Calculated properties

formula	space group	system	method	remark	result
β-Si3N4(0001) with 6.0 OH and 6.0 NH per nm²	-	N atom (in C16H40N4Ta, which has no bond to the surface; bonded to C and Ta) of reacted Ta(NtBu)(NEt2)3 (turned into C16H40N4Ta (with H from the slab, with no bond to the surface)), coverage 0.67 per nm²	r2SCAN ΔSCF on r2SCAN+rVV10 geometries	not checked against measurements; the surface is metastable, as it has a lower form; other products may be lower	core-level N 1s binding-energy shift (relative to N bonded to C and Ta in gaseous Ta(NtBu)(NEt2)3) 1.28 eV; initial-state part of the N 1s shift (relative to N bonded to C and Ta in gaseous Ta(NtBu)(NEt2)3) 1.89 eV; final-state (screening) part of the N 1s shift (relative to N bonded to C and Ta in gaseous Ta(NtBu)(NEt2)3) -0.61 eV
F-terminated Si(100)-(2×1) (one F per dimer atom)	-	N atom (in C2H6N; bonded to 2 C, and to Si of the surface) of reacted Ta(NMe2)5 (split into C8H24FN4Ta (with F from the slab, with no bond to the surface) and C2H6N (on Si)), surface coverage 0.85 nm⁻²	HSE06 ΔSCF on r2SCAN+rVV10 geometries	not checked against measurements; other products may be lower	core-level N 1s binding-energy shift (relative to N bonded to 2 C and Ta in gaseous Ta(NMe2)5, a mean over 5 such atoms) 1.14 eV
uncovered, distorted (100) face of TaN in its cubic phase	-	N atom (bonded to H and 2 C, and to Ta of the surface) of intact adsorbed HNMe2, surface coverage 0.65 nm⁻²	r2SCAN ΔSCF on r2SCAN+rVV10 geometries	not checked against measurements; the thin slab distorts; the surface is metastable, as it has a lower form; the slab is probably too thin, so it may be 0.4 eV off	core-level N 1s binding-energy shift (relative to N bonded to H and 2 C in gaseous HNMe2, after adding the adsorbate-free surface's work function) -0.39 eV; initial-state part of the N 1s shift (relative to N bonded to H and 2 C in gaseous HNMe2, after adding the adsorbate-free surface's work function) 2.29 eV; final-state (screening) part of the N 1s shift (relative to N bonded to H and 2 C in gaseous HNMe2, after adding the adsorbate-free surface's work function) -2.68 eV
hydroxylated monoclinic ZrO2(-111), with 4.5 bridging OH per nm²	-	N atom (in C12H29N3Ta; bonded to C and Ta, and to Zr of the surface) of the adsorbed product of the step O-H* + Ta(NtBu)(NEt2)3 → O-Ta(NtBu)(NEt2)2* + HNEt2, coverage 0.75 per nm²	PBEsol ΔSCF on r2SCAN+rVV10 geometries	not checked against measurements; the product may have lower forms	core-level N 1s binding-energy shift (relative to N bonded to C and Ta in gaseous Ta(NtBu)(NEt2)3) -0.63 eV
clean Si0.5Ge0.5(100)-p(2×2) with buckled dimers	-	N atom (in C2H6N; bonded to 2 C, and to Si of the surface) of reacted HfCp(NMe2)3 (split into C9H17HfN2 (on Ge) and C2H6N (on Si)), surface coverage 0.82 nm⁻²	HSE06 ΔSCF on r2SCAN+rVV10 geometries	not checked against measurements; one random arrangement of the alloy; other products may be lower	core-level N 1s binding-energy shift (relative to N bonded to 2 C and Hf in gaseous HfCp(NMe2)3, a mean over 3 such atoms) 0.13 eV
Si4O5N2/Si(001)	-	N atom (bonded to 2 Si at 1.61 Å with an angle of 157°; 3.7 Å from the defect's centre; 1.7 Å into the amorphous Si4O5N2 from the interface) at an N vacancy (charge -1; 1.6 Å into the amorphous Si4O5N2 from the interface) in a stack	PBEsol ΔSCF on HSE06 geometries	atoms' shifts narrowly missed their lab check; one small model of the interface	core-level N 1s binding-energy shift (relative to the same atom without the defect) -3.20 eV; initial-state part of the N 1s shift (relative to the same atom without the defect) -3.26 eV; final-state (screening) part of the N 1s shift (relative to the same atom without the defect) 0.06 eV
clean TiN(100)	-	N atom (in H3N2; bonded to H and N, and to Ti of the surface) of the adsorbed product of the step N2H4 → NHNH2* + H* (N2H4 dissociates at a bond to H), surface coverage 0.86 nm⁻²	PBEsol ΔSCF on r2SCAN+rVV10 geometries	not checked against measurements; the program warned about the relaxation's electronic state; the product may have lower forms	core-level N 1s binding-energy shift (relative to N bonded to 2 H and N in gaseous N2H4, after adding the adsorbate-free surface's work function) -4.84 eV
(101) surface of α-cristobalite SiO2 with a single-silanol density of 4.9 nm⁻²	-	N atom (in a molecule with no bond to the surface; bonded to 2 C and Mo; one of 4 alike) of intact adsorbed Mo(NMe2)4, surface coverage 0.61 nm⁻²	PBEsol ΔSCF on r2SCAN+rVV10 geometries	not checked against measurements	core-level N 1s binding-energy shift (relative to N bonded to 2 C and Mo in gaseous Mo(NMe2)4) 0.05 eV
wurtzite AlN	P63mc	Al on N's site, charge +4, atom: N with 5 Al at 1.93 to 2.07 Å, 2.1 Å from the defect	r2SCAN ΔSCF	such values missed their lab check; metastable, as the same atoms form a lower defect	core-level N 1s binding-energy shift (relative to the perfect crystal) 2.65 eV; initial-state part of the N 1s shift (relative to the perfect crystal) 2.96 eV; final-state (screening) part of the N 1s shift (relative to the perfect crystal) -0.31 eV
Co(0001) (clean surface)	-	N atom (bonded to C and N, and to Co of the surface) of intact adsorbed 1,2,4-triazole, surface coverage 1.19 nm⁻²	PBEsol ΔSCF on r2SCAN+rVV10 geometries	not checked against measurements	core-level N 1s binding-energy shift (relative to N bonded to C and N in gaseous triazole, after adding the adsorbate-free surface's work function) -0.53 eV
hydroxylated α-Al2O3(0001), with 5.1 terminal OH and 5.1 bridging OH per nm²	-	N atom (in C9H24HfN3; bonded to 2 C and Hf; one of 3 alike) of the adsorbed product of the step O-H* + Hf(NEtMe)4 → O-Hf(NEtMe)3* + HNEtMe, coverage 0.73 per nm²	HSE06 ΔSCF on r2SCAN+rVV10 geometries	not checked against measurements; the product may have lower forms	core-level N 1s binding-energy shift (relative to N bonded to 2 C and Hf in gaseous Hf(NEtMe)4) -0.32 eV
W(110) (clean surface)	-	N atom (in C8H24N4Ta; bonded to 2 C and Ta, and to W of the surface; one of 3 alike) of the adsorbed product of the step Ta(NMe2)5 → Ta(NMe2)4* + NMe2*, surface coverage 0.88 nm⁻²	PBEsol ΔSCF on r2SCAN+rVV10 geometries	not checked against measurements; the product may have lower forms	core-level N 1s binding-energy shift (relative to N bonded to 2 C and Ta in gaseous Ta(NMe2)5, a mean over 5 such atoms, after adding the adsorbate-free surface's work function) 1.22 eV
Si3N4 on the polar faces of Al0.25Ga0.75N	-	N atom (bonded to 1 H at 1.02 Å and 2 Si at 1.75 to 1.81 Å; 2.7 Å from the defect's centre; 2.2 Å into the amorphous Si3N4 from the interface at the N face (000-1) of Al0.25Ga0.75N) at an N vacancy (charge 0; spin moment 1 μB; 3.7 Å into the amorphous Si3N4 from the interface at the N face (000-1) of Al0.25Ga0.75N) in a stack	PBEsol ΔSCF on HSE06 geometries	atoms' shifts narrowly missed their lab check; one small model of the interface; the mean of any spin-split line; the carrier is trapped on other atoms nearby; includes this model's interface dipole	core-level N 1s binding-energy shift (relative to the mean line inside the Al0.25Ga0.75N without the defect) 0.50 eV
clean (-111) face of HfO2 in the monoclinic phase	-	N atom (bonded to 2 N, and to Hf of the surface) of intact adsorbed benzotriazole, surface coverage 0.76 nm⁻²	PBEsol ΔSCF on r2SCAN+rVV10 geometries	not checked against measurements; at best metastable, as a reacted form is lower; less sure, as electrons probably drifted into a level that the hole pulls down	core-level N 1s binding-energy shift (relative to N bonded to 2 N in gaseous benzotriazole) 0.85 eV
hydroxylated wurtzite ZnO(10-10) with 3.0 terminal OH, 3.0 bridging OH and 3.0 H2O per nm²	-	N atom (in C6H18N3Sn; bonded to 2 C and Sn; accepting an H bond from O) of the adsorbed product of the step O-H* + Sn(NMe2)4 → O-Sn(NMe2)3* + HNMe2, surface coverage 0.75 nm⁻²	r2SCAN ΔSCF on r2SCAN+rVV10 geometries	not checked against measurements; the product may have lower forms	core-level N 1s binding-energy shift (relative to N bonded to 2 C and Sn in gaseous Sn(NMe2)4) -0.37 eV; initial-state part of the N 1s shift (relative to N bonded to 2 C and Sn in gaseous Sn(NMe2)4) 0.69 eV; final-state (screening) part of the N 1s shift (relative to N bonded to 2 C and Sn in gaseous Sn(NMe2)4) -1.06 eV
Ru(0001) with one hcp-bound O atom per four top-layer Ru atoms (2×2 periodicity)	-	N atom (in C8H20N2Si; bonded to 2 C and Si) of reacted SiH2(NEt2)2 (split into C8H20N2Si (on O and Ru) and 2 × H (on Ru)), surface coverage 0.57 nm⁻²	RPBE ΔSCF on r2SCAN+rVV10 geometries	not checked against measurements; other products may be lower	core-level N 1s binding-energy shift (relative to N bonded to 2 C and Si in gaseous SiH2(NEt2)2, after adding the adsorbate-free surface's work function) -0.59 eV